{"formula": "amorphous oxide of In and Zn in the atomic ratio 1:3", "case": "Zn atom (bonded to 4 O at 1.90 to 2.03 Å), defect-free, quenched sample 6", "xc": "HSE06 on r²SCAN geometries", "remark": "such values missed their lab check; a learned potential made the glass", "⁶⁷Zn quadrupole coupling C_Q (eQV_zz/h) [MHz]": 26.8}
{"formula": "amorphous In-Zn oxide (In:Zn = 1:1)", "case": "Zn atom (bonded to 4 O; 3.43 Å from the defect) at interstitial H (charge -1; as H on metal; nearest metals Zn at 1.7 Å, In at 1.9 Å, Zn at 2.9 Å, Zn at 3.3 Å and Zn at 3.4 Å)", "xc": "LAK on r²SCAN geometries", "remark": "such values missed their lab check; a learned potential made the glass; usually not the lowest form at this charge; includes a lasting rearrangement of the glass", "⁶⁷Zn quadrupole coupling C_Q (eQV_zz/h) [MHz]": -26.9}
{"formula": "amorphous indium gallium zinc oxide with an atomic ratio of In:Ga:Zn = 1:4:1", "case": "Zn atom (bonded to 5 O; 3.76 Å from the defect) at an O vacancy holding one H (charge +1; as H on metal; the missing O was bonded to 1 In and 2 Ga; nearest metals Ga at 1.8 Å, Ga at 1.9 Å, In at 2.4 Å, Ga at 3.2 Å and Ga at 3.5 Å)", "xc": "LAK on r²SCAN geometries", "remark": "such values missed their lab check; a learned potential made the glass", "⁶⁷Zn quadrupole coupling C_Q (eQV_zz/h) [MHz]": 16.7}
{"formula": "amorphous In-Ga-Zn oxide (In:Ga:Zn = 2:1:2)", "case": "Zn atom (bonded to 5 O; 2.79 Å from the defect) at an O vacancy holding one H (charge +1; as H on metal; the missing O was bonded to 2 Ga and 1 Zn; nearest metals Ga at 1.7 Å, Zn at 2.1 Å, Ga at 2.8 Å, Zn at 2.9 Å and In at 3.4 Å)", "xc": "LAK on r²SCAN geometries", "remark": "such values missed their lab check; a learned potential made the glass; includes a lasting rearrangement of the glass", "⁶⁷Zn quadrupole coupling C_Q (eQV_zz/h) [MHz]": -22.3}
{"formula": "amorphous indium gallium zinc oxide with an atomic ratio of In:Ga:Zn = 2:1:3", "case": "Zn atom (neighbours O at 1.89, 1.91 and 1.99 Å; H at 1.81 Å; nearest metal Ga at 2.96 Å; 1.8 Å from the defect) at an O vacancy holding one H (charge +1; as H on metal; the missing O was bonded to 2 In and 2 Zn; nearest metals Zn at 2.0 Å, In at 2.1 Å, In at 2.4 Å, Zn at 2.5 Å and Zn at 3.5 Å)", "xc": "r2SCAN", "remark": "such values missed their lab check; a learned potential made the glass", "⁶⁷Zn quadrupole coupling C_Q (eQV_zz/h) [MHz]": 29.3, "quadrupolar asymmetry parameter ηQ": 0.83}
{"formula": "amorphous indium gallium zinc oxide with an atomic ratio of In:Ga:Zn = 1:3:6", "case": "Zn atom (bonded to 4 O at 1.88 to 2.06 Å), defect-free, quenched sample 8", "xc": "r2SCAN", "remark": "such values missed their lab check; a learned potential made the glass; the sign means little, as η is near 1", "⁶⁷Zn quadrupole coupling C_Q (eQV_zz/h) [MHz]": 24.1, "quadrupolar asymmetry parameter ηQ": 0.91}
{"formula": "amorphous indium gallium zinc oxide with an atomic ratio of In:Ga:Zn = 1:1:4", "case": "Zn atom (bonded to 5 O; 3.40 Å from the defect) at an O vacancy holding one H (charge -1; as H on metal; the missing O was bonded to 1 Ga and 2 Zn; nearest metals Ga at 1.6 Å, Zn at 1.7 Å, Zn at 2.3 Å, Zn at 3.1 Å and Zn at 3.2 Å)", "xc": "r2SCAN", "remark": "such values missed their lab check; a learned potential made the glass; metals trap two of the electrons, and in HSE06 such forms are almost never as stable as charge +1", "⁶⁷Zn quadrupole coupling C_Q (eQV_zz/h) [MHz]": -19.9, "quadrupolar asymmetry parameter ηQ": 0.88}
{"formula": "amorphous indium gallium zinc oxide with an atomic ratio of In:Ga:Zn = 1:2:1", "case": "Zn atom (bonded to 4 O; 3.41 Å from the defect) at an O vacancy holding one H (charge -1; as H on metal; the missing O was bonded to 2 Ga and 1 Zn; nearest metals Ga at 1.4 Å, Ga at 2.1 Å, Zn at 2.6 Å, Ga at 2.9 Å and Ga at 3.1 Å)", "xc": "r2SCAN", "remark": "such values missed their lab check; a learned potential made the glass; it may ionize in a larger cell; metals trap two of the electrons, and in HSE06 such forms are almost never as stable as charge +1", "⁶⁷Zn quadrupole coupling C_Q (eQV_zz/h) [MHz]": -37.5, "quadrupolar asymmetry parameter ηQ": 0.14}
{"formula": "amorphous oxide of Ga and Zn in the atomic ratio 1:5", "case": "Zn atom (bonded to 4 O; 3.90 Å from the defect) at interstitial H (charge -1; as a hydroxyl; nearest metals Zn at 2.4 Å, Zn at 2.5 Å, Zn at 2.6 Å, Zn at 2.6 Å and Zn at 2.8 Å)", "xc": "HSE06 on r²SCAN geometries", "remark": "such values missed their lab check; a learned potential made the glass; it may ionize in a larger cell; metals trap two of the electrons, and in HSE06 such forms are almost never as stable as charge +1; includes a lasting rearrangement of the glass; the sign means little, as η is near 1", "⁶⁷Zn quadrupole coupling C_Q (eQV_zz/h) [MHz]": -24.9}
{"formula": "amorphous oxide of Ga and Zn in the atomic ratio 1:2", "case": "Zn atom (bonded to 4 O at 1.92 to 2.08 Å), defect-free, quenched sample 3", "xc": "r2SCAN", "remark": "such values missed their lab check; a learned potential made the glass", "⁶⁷Zn quadrupole coupling C_Q (eQV_zz/h) [MHz]": 20.0, "quadrupolar asymmetry parameter ηQ": 0.64}
{"formula": "amorphous oxide of In and Zn in the atomic ratio 1:5", "case": "Zn atom (bonded to 4 O; 3.48 Å from the defect) at an O vacancy (charge 0; the missing O was bonded to 4 Zn; nearest metals Zn at 1.6 Å, Zn at 1.7 Å, Zn at 1.8 Å, Zn at 2.5 Å and In at 3.0 Å)", "xc": "LAK on r²SCAN geometries", "remark": "such values missed their lab check; a learned potential made the glass; it may ionize in a larger cell; the sign means little, as η is near 1", "⁶⁷Zn quadrupole coupling C_Q (eQV_zz/h) [MHz]": -17.2}
{"formula": "a-InGaZnO4 model prepared by cooling at 3 K/ps", "case": "Zn atom (bonded to 4 O; to 5 O without the defect; 3.64 Å from the defect) at interstitial H (charge -1; as H on metal; nearest metals Ga at 1.8 Å, In at 1.9 Å, Ga at 2.6 Å, In at 2.8 Å and Zn at 3.5 Å)", "xc": "LAK on r²SCAN geometries", "remark": "such values missed their lab check; a learned potential made the glass; usually not the lowest form at this charge; includes a lasting rearrangement of the glass", "⁶⁷Zn quadrupole coupling C_Q (eQV_zz/h) [MHz]": -28.7}
{"formula": "amorphous In-Zn oxide (In:Zn = 2:1)", "case": "Zn atom (bonded to 4 O; 3.90 Å from the defect) at an O vacancy (charge +2; the missing O was bonded to 2 In and 1 Zn; nearest metals In at 2.4 Å, Zn at 2.6 Å, In at 2.8 Å, In at 3.0 Å and In at 3.1 Å)", "xc": "HSE06 on r²SCAN geometries", "remark": "such values missed their lab check; a learned potential made the glass; the sign means little, as η is near 1", "⁶⁷Zn quadrupole coupling C_Q (eQV_zz/h) [MHz]": -15.6}
{"formula": "amorphous oxide of Ga and Zn in the atomic ratio 2:1", "case": "Zn atom (with a share of the trapped electrons; neighbours O at 1.93, 1.97 and 2.16 Å; nearest metal Ga at 2.37 Å; 4.59 Å from the defect) at an O vacancy holding one H (charge -1; as H on metal; the missing O was bonded to 2 Ga and 1 Zn; nearest metals Zn at 1.8 Å, Ga at 1.8 Å, Ga at 2.4 Å, Ga at 3.0 Å and Ga at 3.2 Å)", "xc": "r2SCAN", "remark": "such values missed their lab check; a learned potential made the glass; it may ionize in a larger cell; metals trap two of the electrons", "⁶⁷Zn quadrupole coupling C_Q (eQV_zz/h) [MHz]": 13.5, "quadrupolar asymmetry parameter ηQ": 0.64}
{"formula": "amorphous In-Ga-Zn oxide (In:Ga:Zn = 5:1:6)", "case": "Zn atom (bonded to 4 O; 2.80 Å from the defect) at interstitial H (charge +1; as a hydroxyl; nearest metals Zn at 2.5 Å, Zn at 2.5 Å, Zn at 2.5 Å, Zn at 2.6 Å and Zn at 2.8 Å)", "xc": "HSE06 on r²SCAN geometries", "remark": "such values missed their lab check; a learned potential made the glass; includes a lasting rearrangement of the glass", "⁶⁷Zn quadrupole coupling C_Q (eQV_zz/h) [MHz]": 24.7}
{"formula": "amorphous oxide of Ga and Zn in the atomic ratio 1:1", "case": "Zn atom (bonded to 4 O at 1.88 to 2.07 Å), defect-free, quenched sample 3", "xc": "r2SCAN", "remark": "such values missed their lab check; a learned potential made the glass", "⁶⁷Zn quadrupole coupling C_Q (eQV_zz/h) [MHz]": 23.9, "quadrupolar asymmetry parameter ηQ": 0.24}